Calculated properties

* Au3Ag2Pd5Mg2 [C2/m]: r²SCAN density 11.91 g/cm³, mean distance to the nearest neighbour 2.790 Å, lattice constant a 12.04 Å, lattice constant b 4.046 Å, lattice constant c 8.888 Å, β of the conventional cell 116.6 °
* CoNb3Ta5 [Imm2]: r²SCAN density 13.40 g/cm³, mean distance to the nearest neighbour 2.767 Å, lattice constant a 3.310 Å, lattice constant b 9.657 Å, lattice constant c 9.635 Å, mean distance from Ta to its 14 nearest neighbours 3.007 Å
* In4Au4AgPd3 [P3m1]: r²SCAN density 12.87 g/cm³, mean distance to the nearest neighbour 2.776 Å, lattice constant a 4.645 Å, lattice constant c 11.56 Å, mean distance from Au to its 14 nearest neighbours 3.065 Å
* Ga2AgLa [Cmcm]: r²SCAN density 7.485 g/cm³, mean distance to the nearest neighbour 2.778 Å, lattice constant a 4.793 Å, lattice constant b 10.64 Å, lattice constant c 6.720 Å, mean distance from Ag to its 11 nearest neighbours 3.072 Å
* Nb3Ti3C2 [Pmm2]: r²SCAN density 6.259 g/cm³, mean distance to the nearest neighbour 2.137 Å, lattice constant a 4.487 Å, lattice constant b 8.702 Å, lattice constant c 3.032 Å, mean distance from Nb to its 2 nearest neighbours 2.162 Å
* V3WC4 [Fmm2]: r²SCAN density 8.326 g/cm³, mean distance to the nearest neighbour 2.116 Å, lattice constant a 5.405 Å, lattice constant b 5.728 Å, lattice constant c 9.913 Å, mean distance from V to its 6 nearest neighbours 2.134 Å
* Zn6HgCdTe7Se [Cm]: r²SCAN density 5.917 g/cm³, mean distance to the nearest neighbour 2.629 Å, lattice constant a 29.76 Å, lattice constant b 4.349 Å, lattice constant c 7.519 Å, β of the conventional cell 104.6 °
* Ti2BrCl3I2 [Pm]: rev-vdW-DF2 density 3.859 g/cm³, mean distance to the nearest neighbour 2.515 Å, lattice constant a 6.385 Å, lattice constant b 5.921 Å, lattice constant c 6.731 Å, β of the conventional cell 115.0 °
* InAl3Ga2PAs5 [Cm]: r²SCAN density 4.405 g/cm³, mean distance to the nearest neighbour 2.439 Å, lattice constant a 17.59 Å, lattice constant b 4.042 Å, lattice constant c 8.074 Å, β of the conventional cell 103.3 °
* Al2Ga2In2AsSb5 [P1]: HSE density 5.139 g/cm³, mean distance to the nearest neighbour 2.618 Å, lattice constant a 6.195 Å, lattice constant b 7.588 Å, lattice constant c 8.787 Å, mean distance from Ga to its 4 nearest neighbours 2.653 Å
* ZrHfPb2O6 [R-3]: HSE density 9.308 g/cm³, mean distance to the nearest neighbour 2.176 Å, lattice constant a 5.828 Å, lattice constant c 14.19 Å, mean distance from Zr to its 6 nearest neighbours 2.097 Å, mean distance from Hf to its 6 nearest neighbours 2.076 Å
* SrCaIn2Al2Te4Se4 [P2]: HSE density 4.681 g/cm³, mean distance to the nearest neighbour 2.622 Å, lattice constant a 6.778 Å, lattice constant b 8.006 Å, lattice constant c 8.092 Å, β of the conventional cell 90.37 °
* Zn2Cd3MgTe5Se [Cm]: HSE density 5.263 g/cm³, mean distance to the nearest neighbour 2.685 Å, lattice constant a 16.63 Å, lattice constant b 4.465 Å, lattice constant c 10.69 Å, β of the conventional cell 105.8 °
* Zn2In2La2TeSe5 [Pm]: HSE density 5.001 g/cm³, mean distance to the nearest neighbour 2.783 Å, lattice constant a 9.407 Å, lattice constant b 4.293 Å, lattice constant c 9.846 Å, β of the conventional cell 104.3 °
* MoW3Au8 [Imm2]: r²SCAN density 18.38 g/cm³, mean distance to the nearest neighbour 2.753 Å, lattice constant a 8.489 Å, lattice constant b 9.456 Å, lattice constant c 5.003 Å, mean distance from Mo to its 12 nearest neighbours 2.866 Å
* KCs3H4S2Se2 [P1]: r²SCAN density 2.965 g/cm³, mean distance to the nearest neighbour 2.003 Å, lattice constant a 7.246 Å, lattice constant b 7.326 Å, lattice constant c 7.787 Å, mean distance from Cs to its 10 nearest neighbours 3.570 Å